| Compound | Symmetry | Theory | Formation energy referenced to the R-3 phases of AlGaO3 and ScGaO3 [meV per atom] |
|---|---|---|---|
| ScAlGa2O6 | R3 | DFT (PBEsol) | 19.97 |